Computed values

formula & symmetry & case & theory & remark & result \\
\hline
CuHfNi$_2$(100) & I4/mmm & thickness t = 7.5 Å & DFT-LDA & - & calculated bandgap energy 0.00 eV \\
PtSi$_2$Ti$_2$ & P4/mbm & - & r2SCAN meta-GGA & - & near-Fermi-level density of states (DOS, window half-width ≈ 0.2 eV) 0.570 states/eV per atom \\
CrN$_4$TaW$_2$ & P1 & neutral point defect $\mathrm{V_{W}}$ (site 1 of 2), 32 atoms/cell & PBEsol+DMFT & - & highest long-lived on-site d-electron moment in the paramagnetic (PM) phase 1.949 Bohr magnetons; largest instantaneous d-shell magnetic moment 2.612 Bohr magnetons \\
ordered Mg$_2$Sn$_{0.5}$Ge$_{0.5}$O$_4$ & F$\bar{4}$3m & - & MACE-MPA-0 (machine-learned potential) & - & bulk modulus K 154 GPa \\
HfRh6Ga & P4/mmm & neutral Rh vacancy (site 1 of 2), 32-atom cell & HSE06 hybrid DFT & - & near-Fermi-level density of states (DOS, window half-width ≈ 0.4 eV) 0.538 states/eV per atom \\
Ba$_3$O$_9$TiZr$_2$ & P$\bar{3}$m1 & - & RS-DDH & - & calculated largest eigenvalue gap in the neighborhood of the Fermi level 4.497 eV; calculated E$_{gap}$ (HOMO-LUMO) 4.497 eV \\
AsCdSbSn & R3m & point defect $\mathrm{Li_{Cd}}$, 1 in every 7 substituted & r2SCAN meta-GGA & - & a-axis length 4.440 Å; cell parameter along the c axis 21.96 Å; mean distance between the dopant and its 4 nearest neighbours 2.597 Å; relative change in volume per atom -1.379 % \\
Fe$_{10}$MnPt & P1 & - & DFT (PBEsol) & doubtful & formation energy per atom -0.02 eV per atom \\
As$_2$BaRu$_2$ & - & film, in (101) orientation,, thickness ≈ 8 Å, indices referred to the ordered cell & BLYP & - & calculated bandgap energy 0.00 eV \\
Se$_4$Ta$_2$Ti(110) & C2/m & thickness t = 13.1 Å & BEEF-vdW & - & near-Fermi-level density of states (DOS, window half-width ≈ 0.2 eV) 0.424 states/eV per atom; electron spin polarization in an energy window around E$_F$ 59.34 %; largest local magnetic moment (spin contribution) 1.160 Bohr magnetons \\
Ga3Al5P4As4 & R3m & neutral Al vacancy (site 3 of 5), 48-atom cell, from the pure elements & DFT (PBEsol) & doubtful & E$_f$ 4.96 eV \\
CaInBr3 & - & (010) film, about 14 Å thick & HSE06 hybrid DFT & - & ionization energy 6.05 eV \\
MnAl4 & I4/m & - & DFT (PBEsol) & - & net magnetic moment μ 0.26 Bohr magnetons per atom \\
Nb$_2$Si$_6$Ti & C222 & point defect $\mathrm{In_{Si}}$ (next to 4 Nb, 9 Si and 1 Ti), 1 in every 24 substituted & DFT (PBEsol) & - & substitutional energy 1.94 eV \\
Ca$_2$LuO$_6$Sb & R$\bar{3}$ & neutral point defect $\mathrm{V_{Ca}}$, 40 atoms/cell & TASK & - & M$_{tot}$ per cell 2 Bohr magnetons; largest local magnetic moment (spin contribution) 0.239 Bohr magnetons \\
AlInLa(11$\bar{2}$0) & P$\bar{6}$m2 & thickness t = 11.9 Å & DFT (PBEsol) & - & calculated bandgap energy 0.00 eV \\